First-principles data

r²SCAN+rVV10 run on monoclinic Br₂Po₂Th (#12) finished: √⟨u_a²⟩ of Th at 298 K = 0.115 angstrom, RMS atomic displacement (Th, b axis, 298 K) = 0.115 angstrom, square root of the c-axis mean-square displacement (MSD) of Th at 298 K = 0.135 angstrom, √⟨u_a²⟩ of Po at 298 K = 0.124 angstrom, RMS atomic displacement (Po, b axis, 298 K) = 0.138 angstrom, square root of the c-axis mean-square displacement (MSD) of Po at 298 K = 0.138 angstrom
r²SCAN+rVV10 run on HoSI (Pmmn) finished: √⟨u_a²⟩ of I at 298 K = 0.115 angstrom, RMS atomic displacement (I, b axis, 298 K) = 0.223 angstrom, square root of the c-axis mean-square displacement (MSD) of I at 298 K = 0.126 angstrom
DFT-r2SCAN run on ScTiSbO6 (P-31c) finished: square root of the c-axis mean-square displacement (MSD) of Sc at 298 K = 0.065 angstrom, Sc RMS displacement ⊥ c at 298 K = 0.072 angstrom, square root of the c-axis mean-square displacement (MSD) of Ti at 298 K = 0.084 angstrom, Ti RMS displacement ⊥ c at 298 K = 0.061 angstrom, square root of the c-axis mean-square displacement (MSD) of Sb at 298 K = 0.065 angstrom, Sb RMS displacement ⊥ c at 298 K = 0.054 angstrom
DFT-r2SCAN run on orthorhombic BaO₇Te₂Zn (#40) finished: √⟨u_a²⟩ of Ba at 298 K = 0.092 angstrom, RMS atomic displacement (Ba, b axis, 298 K) = 0.093 angstrom, square root of the c-axis mean-square displacement (MSD) of Ba at 298 K = 0.084 angstrom, √⟨u_a²⟩ of Zn at 298 K = 0.075 angstrom, RMS atomic displacement (Zn, b axis, 298 K) = 0.088 angstrom, square root of the c-axis mean-square displacement (MSD) of Zn at 298 K = 0.078 angstrom